crystal; space group; case; functional; remark; result
Si(100)-(2×1) with H-Si-Si-H surface dimers (one H per dimer atom); -; reaction RuO4 → RuO3* + O* (with further changes of bonds, opening one of the surface's Si-Si bonds, with one of its O inserted into a bond of the surface), A = 1.18 nm² per cell; r²SCAN+rVV10; "this method missed its lab check on barriers; a higher saddle may lie on the way; a spin crossing wasn't calculated; a structure isn't fully relaxed; an unconfirmed saddle; other bonds change too; the path was followed in a higher electronic state"; "TS energy relative to separated reactants -4.19 eV; highest barrier measured from an on-path minimum 0.45 eV"
hydroxylated bixbyite In2O3(111) with 3.4×10¹⁴ cm⁻² bridging OH groups; -; reaction O-H* + In(acac)3 → O-In(acac)2* + Hacac (first ligand exchange), A = 1.78 nm² per surface cell; RPBE//r²SCAN+rVV10; r2SCAN+rVV10 missed its lab check on barriers; effective energy barrier including the desorption step (largest climb from any state to any later state) 1.75 eV
[Ru(C5H7O2)(OH)(H2O)3]⁺ cation in water; -; "octahedral, doublet, ligand bound by 2 carbonyl O; ligand, in any protonation state: acetylacetonate"; ωB97M-V/SMD//B3LYP-D4 with no outer waters; -; "IAO partial charge of Ru 1.34 e; intrinsic atomic orbital charge on the acetylacetonate ligand -0.43 e; ⟨q_IAO⟩ of the H₂O ligands 0.21 e; IAO fragment charge of the hydroxido ligand -0.53 e; IAO charge on the most positive H 0.447 e; spin density condensed to the ruthenium atom 0.85"
(benzene)(1,3-cyclohexadiene)ruthenium adsorbed on Ru(0001), with a quarter layer of O in hcp hollows (2×2); -; molecular adsorption, coverage 0.99 nm⁻²; rev-vdW-DF2; not checked against measurements; binding energy to the surface (negative if bound) -1.14 eV
amorphous HfO2 with 6.7 OH per nm²; -; "reaction C4H10O3P* + H2O → BuPO3H2 + OH* at a full inhibitor layer of butylphosphonic acid (bound by BuPO3H2 + OH* → PC4H10O3* + H2O; 3.3 per nm²), 1.19 nm² cell"; optB88-vdW//r²SCAN+rVV10; "r2SCAN+rVV10 missed its lab check on layers' densities and losses; one patch of a glass that a learned potential made; the saddle may be that of another motion"; TS energy relative to separated reactants 0.06 eV
t-phase Hf0.5Zr0.5O2 (space group P42/nmc) with 3.12 cation% La and 3.12 cation% Ta; -; cell and ions relaxed to zero stress, single Hf15Zr15LaTaO64 SQS cell; HSE06; not checked against measurements; calculated band-gap energy (counting any defect levels) 5.7 eV
low-density amorphous InGaZnO4 (4.75 g/cm³); -; "Ga atom (neighbours O at 1.80, 1.85, 1.91 and 1.92 Å; nearest metal Zn at 2.81 Å; 4.33 Å from the defect) at an O vacancy (charge +1; the missing O was bonded to 3 In; nearest metals In at 2.0 Å, In at 2.3 Å, In at 2.4 Å, Ga at 3.3 Å and Ga at 3.7 Å)"; r2SCAN; "not checked against measurements; a learned potential made the glass; this method's Ga and In couplings were 30 to 70% too small in two measured radicals; the isotropic part lacks core polarization; this form is never the stable one in HSE06"; "isotropic hyperfine parameter for ⁶⁹Ga 91.0 MHz; smallest-magnitude principal value of the ⁶⁹Ga hyperfine tensor 85.0 MHz; ⁶⁹Ga HFC tensor principal value of intermediate magnitude 85.0 MHz; largest-magnitude principal value of the ⁶⁹Ga hyperfine tensor 104 MHz"
amorphous Ga2O3; -; O atom (bonded to 3 Ga at 1.86 to 1.94 Å) (the lower in coupling of 2 such), defect-free, quenched sample 4; LAK on r²SCAN geometries; "such values missed their lab check; a learned potential made the glass"; C_Q(¹⁷O) 5.49 MHz
CH3* adlayer on hexagonal MoSi2(10-11) (Si termination); -; in-plane cell area 1.07 nm²; rev-vdW-DF2; "the surface itself rearranges; at best metastable in rev-vdW-DF2"; "surface work function at 12.2 adsorbates/nm² 3.69 eV; average Bader charge per adsorbate at a coverage of 12.2 nm⁻² -0.66 e"
gas-phase reaction CH2F2 → CHF2 + H; -; -; PBE0-D3(BJ); -; "DH_298 (bond dissociation enthalpy) 405.2 kJ/mol; entropy of reaction at 298 K and 1 bar 124 J/(mol K)"
a-InGaO (In:Ga = 3:1); -; "O atom (neighbours Ga at 1.83 Å (which has 4 O), In at 2.09 Å (5 O), In at 2.15 Å (5 O); 3.02 Å from the defect) at an O vacancy (charge 0; the missing O was bonded to 3 In and 1 Ga; nearest metals Ga at 1.5 Å, In at 1.8 Å, In at 2.4 Å, In at 3.3 Å and Ga at 3.3 Å)"; HSE06 on r²SCAN geometries; "such values missed their lab check; a learned potential made the glass"; "C_Q(¹⁷O) 4.95 MHz; EFG tensor asymmetry 0.32"
fourth transition state in the aqueous cleavage of the Si-N bond of Si(NH2)2-NH in the ring Si(NH2)2NH(SiH2NH)3 (a cluster model of silicon nitride) by HF; -; "3 further explicit waters, etchant at 1 mol/L, associative path; at this point: Si-N breaks"; ωB97M-V/SMD//B3LYP-D4; -; "Si(central)–N(leaving) Wiberg index 0.19; q_IAO(central Si) 1.81 e; IAO charge on the leaving N -0.99 e"
MoNF2 bound to the (001) face of β-Mo2N terminated by both molybdenum and nitrogen; -; -; rev-vdW-DF2; this method missed its lab check; energy of formation from Mo(s), HF(g), NH3(g) and H2(g) -2.27 eV
gas-phase reaction Ti(NEt2)(OMe)3 → Ti(OMe)3 + NEt2; -; -; a collision-limit estimate on ωB97M-V//PBE0-D3(BJ); "not checked against measurements; unsure, as CCSD(T) disagrees"; "log10 k∞ (s⁻¹), upper bound, 200 °C -8.8; log10 k∞ (s⁻¹), upper bound, 300 °C -3.5; log10 k∞ (s⁻¹), upper bound, 400 °C 0.2"
aluminum nitride (AlN); -; B incorporated on the Al sublattice, uncharged defects, concentration 1×10^20 cm^-3; r²SCAN + T-matrix and Boltzmann transport; this method missed its lab check; "mean phonon relaxation rate due to defect scattering at 2 THz 0.072 ns⁻¹; mean phonon relaxation rate due to defect scattering at 3 THz 0.41 ns⁻¹; mean phonon relaxation rate due to defect scattering at 4 THz 1.5 ns⁻¹; mean phonon relaxation rate due to defect scattering at 6 THz 9.0 ns⁻¹; mean phonon relaxation rate due to defect scattering at 8 THz 50 ns⁻¹; mean phonon relaxation rate due to defect scattering at 12 THz 110 ns⁻¹"
R-type (parallel) bilayer InSe sliding from the AbbA BccB state to the AbbA CaaC state; -; under +2% biaxial strain, stacking listed bottom to top, anions in uppercase; optB86b-vdW; "the same calculation in r2SCAN+rVV10 missed its lab check; sensitive to the choice of valence shells"; shear DW width (FK model) 3.13 nm
amorphous SiO2 bearing 4.1 OH groups per square nanometer; -; "surface O atom (bonded to Si, and to Si of the adsorbate; 0.4 Å below the adsorbate-free surface's top heavy atom) beside the adsorbed product of the step O-SiHCl2* + H2O → O-SiHCl(OH)* + HCl (earlier: SiHCl3 binds at O-H and loses Cl as HCl), surface coverage 0.69 nm⁻²"; r²SCAN+rVV10; "one small patch, and a learned potential made the glass; the surface is metastable, as it has a lower form; the product may have lower forms"; "O–Si bond length 1.61 Å; r(O_surf–Si_ads) 1.62 Å"
gas-phase reaction YCp2(SH) → YCp2 + SH; -; -; a collision-limit estimate on CCSD(T)//PBE0-D3(BJ); "not checked against measurements; the program warned about an electronic state"; "log10 k∞ (s⁻¹), upper bound, 200 °C -28.4; log10 k∞ (s⁻¹), upper bound, 300 °C -20.4; log10 k∞ (s⁻¹), upper bound, 400 °C -14.8"
Si–N bond-breaking reaction of water, assisted by H3PO4, with the SiF-NH corner unit of a silicon nitride model cage (Si4(NH)6, remaining corners bearing H) in aqueous medium; -; with 3 extra explicit water molecules and 1 M etchant, via an associative route; LC-ωPBE-D3(BJ)/SMD//B3LYP-D4; "this method missed its lab check; ωB97M-V's Si-N barriers are far below those from measured etch rates"; "Gibbs energy of activation at 25 °C taken as the largest increase from the reactants or any preceding minimum 13.5 kJ/mol; lg(k/s⁻¹) per bond from Eyring theory at 25 °C and c(etchant) = 1 mol/L 10.4"
W; Im-3m; step edge parallel to [001] between (110) terraces, obtained from the unreconstructed stepped (320) surface with single-layer steps and 11.2 Å terraces; r²SCAN+rVV10 on rescaled PBEsol geometries; such dipoles came out smaller than the few measured ones; step dipole per period along the edge (positive values lower the work function) 0.331 D
reaction RhCp(CO)2* → Rh(cyclo[CCHCHCHCH])(CO)2* + H* on Rh(111); -; -; rev-vdW-DF2; "this method missed its lab check; it probably has a faster way to split"; "reaction barrier measured from the adsorbed reactant 0.53 eV; transition-state energy relative to the gas-phase reactant -2.64 eV"
intermediate in the gas-phase exchange of ligands between TiCl4 and Al(C2H5)3 to give Ti(C2H5)Cl3 and Al(C2H5)2Cl; -; singlet state, after bond formation but before bond cleavage; PBE0-D3(BJ)//ωB97X-D3(BJ); not checked against measurements; 298 K enthalpy referenced to the isolated reactants -56.2 kJ/mol
amorphous indium gallium zinc oxide with an atomic ratio of In:Ga:Zn = 1:3:6; -; "H atom (neighbours Ga at 1.57 Å (which has 3 O), Zn at 1.75 Å (4 O); nearest O at 2.31 and 2.47 Å) at an O vacancy holding one H (charge -1; as H on metal; the missing O was bonded to 1 Ga and 3 Zn; nearest metals Zn at 1.4 Å, Zn at 1.4 Å, Zn at 1.6 Å, Zn at 3.4 Å and Zn at 3.4 Å)"; r2SCAN; "such values missed their lab check, which had only other elements; a learned potential made the glass; metals trap two of the electrons, and in HSE06 such forms are almost never as stable as charge +1"; "C_Q(²H) 0.096 MHz; EFG tensor asymmetry 0.15"
gas-phase dissociation Mo(dmae)⁻ (rearranged) → Mo⁻ + dmae; -; dmae: 2-dimethylaminoethoxo; ωB97M-V//ωB97X-D3(BJ); "not checked against measurements; a ground state's spin is unsure"; D(0 K) 3.18 eV
α-Al2O3; R-3c; complex of Si incorporated on the Al sublattice and a H interstitial, charge -1, C3 symmetry, local vibrational mode: the highest of 2, mainly a stretch of Si-H; PBEsol at r²SCAN's lattice; rough, as the stretch pulls hard on its neighbours; ν_harm 2681 1/cm
clean Al(111) surface; -; "surface Al atom (bonded to 9 Al, and to Zn of the adsorbate; 0.1 Å above the adsorbate-free surface's top heavy atom; one of 2 alike) beside intact adsorbed ZnEt2, surface coverage 0.91 nm⁻²"; PBEsol ΔSCF on r²SCAN+rVV10 geometries; "its lab check passed, but had no case like this; at best metastable, as a reacted form is lower"; "binding energy Eb of the aluminum 2p3/2 level with respect to the Fermi energy after calibration to one experimental line 72.76 eV; ΔBE(Al 2p3/2) vs. the substrate peak 0.11 eV"
β-Si3N4; P63/m; vacancy of N next to interstitial H, charge -1, spin 1/2, on the N site with 3 Si at a mean 1.74 Å, about C1 symmetry, nucleus: Si with 3 N at 1.79 to 1.82 Å, 2.79 Å from the atom with the most spin; HSE06; "this charge is never the stable one; the isotropic part lacks core polarization"; "A_iso(²⁹Si) 46.1 MHz; axial component b of the ²⁹Si hyperfine tensor (A∥ = a + 2b) -11.6 MHz"
acac adsorbed on Co/Si-terminated CoSi(100) precovered with 15.4 Si per nm²; -; 1.56 nm² cell, acac: acetylacetonate; RPBE//rev-vdW-DF2; "the same calculation in rev-vdW-DF2 missed its lab check on clean surfaces; the surface itself rearranges; an adsorbed state may be short-lived; the layer is metastable; the clean surface's cell may differ in width"; change in adsorption energy relative to the clean surface (positive = weaker binding) -0.03 eV
unsupported 2-cation-layer ZrO2 (110) slab cleaved from the tetragonal P42/nmc phase; -; hkl in the 3.6 × 3.6 × 5.2 Å cell setting, 2 H2O/26 Å² adsorbed on each face; HSE06 on r²SCAN+rVV10 geometries; "not checked against measurements; sensitive to the arrangement of H"; size of the vacuum-level shift from one face to the other 0.01 eV
gallium nitride (GaN); -; O interstitial, charge -2, atom: O with 3 Ga at 1.89 Å and 3 N at 2.36 to 2.37 Å, part of the defect; PBEsol ΔSCF on r²SCAN geometries; such values missed their lab check; O 1s binding energy minus that of oxygen substituting for nitrogen in charge state +1 -4.61 eV
gaseous Ir(NMe2)3⁻; -; doublet, anion of: tris(dimethylamido)iridium; ωB97X-D3(BJ); -; "Ir partial atomic charge (Hirshfeld) 0.07 e; stockholder (Hirshfeld) charge on each dimethylamido ligand -0.36 e; unpaired spin population on iridium from Hirshfeld analysis 0.68; algebraically smallest sum of Hirshfeld atomic spin populations over one NMe2 ligand 0.04; max Hirshfeld ρ_spin (one NMe2 ligand) 0.14"
CH3 transfer from adsorbed Si(CH3)(OC(CH3)(CHC(CH3)(O))) to the Mo(110) surface leaving adsorbed SiOC(CH3)(CHC(CH3)(O)); -; -; r²SCAN+rVV10//rev-vdW-DF2; not checked against measurements; energy of reaction with all species adsorbed separately 0.21 eV